Computed values

At the r2SCAN ΔSCF level, an In-on-Ga antisite defect in InGaZnO$_4$ (#10) (Ga and Zn ordered in rows, charge 0, atom: In with 5 O at 2.07 to 2.22 Å, part of the defect) (remark: such values missed their lab check, which had only other elements) shows an In 3d core-level shift with respect to the site-averaged pristine bulk value of 0.10 eV, an In 3d initial-state CLS vs. site-averaged In in the defect-free host of 0.11 eV and a final-state contribution to the In 3d core-level shift relative to the average over In sites in the perfect crystal of -0.01 eV.